First-principles data

Compound, Symmetry, Case, Theory, Result
hexagonal Sc₃CoAl₃Ge₂, No. 189, "(101̄0) biaxial strain, ε = +0.5%", DFT (r2SCAN), volume 16.9 Å³/atom
CsYIn2I4Br2, P1, -1% uniaxial strain along [001], DFT (r2SCAN), volume 46.6 Å³/atom
rhombohedral Rh₄SiP, No. 166, -, optB88-vdW, energy of formation -0.65 eV/atom
hexagonal W₂GaC, No. 194, at 6 GPa, hybrid DFT (HSE06), lowest optical phonon at the zone centre (negative if imaginary) 62.00 cm⁻¹